Calculated properties

Ga4SnSb2Se (I-42m) / MACE-MPA-0 (machine-learned potential) / K_0: 45 GPa
CaCuFeGe2 (I-4m2) / PET-OMat-S (machine-learned potential) (remark: not the ground state) / K_0: 82 GPa
TiPd7 (P-6m2) / PET-OMat-S (machine-learned potential) / K_0: 173 GPa
HfZr5O6 (P-62m) / PBEsol / K_0: 216 GPa
La3Au3AsP2H3 (R3) / PET-MAD-S 1.6 (machine-learned potential) / K_0: 82 GPa
Co3Mn2Pd2Ni (P-4m2) / MACE-MPA-0 (machine-learned potential) / K_0: 144 GPa
FeIr4Mg3 (P4/mmm) / MACE-MPA-0 (machine-learned potential) / K_0: 175 GPa
Rh2CoAl3 (P4/mmm) / MACE-MPA-0 (machine-learned potential) / K_0: 201 GPa
MgZrIn (P4/nmm) / PET-MAD-S 1.6 (machine-learned potential) / K_0: 54 GPa
Ti5In2Sn (I4/mmm) / SevenNet-l3i5 (machine-learned potential) / K_0: 103 GPa
CoPt5 (P4/mmm) / MACE-MPA-0 (machine-learned potential) / K_0: 256 GPa
YAgCuIn (F-43m) / PET-OMat-S (machine-learned potential) / K_0: 77 GPa
K2InBiI6 (R3) / PBEsol / K_0: 14 GPa
Y3PdIn5 (P-62m) / PET-MAD-S 1.6 (machine-learned potential) / K_0: 74 GPa
Nb2TaVGe2 (Immm), using the Zr2TaVGe2 cell parameters / PBEsol / K_0: 133 GPa
CsLuTe2 (P63/mmc) / PBEsol / K_0: 30 GPa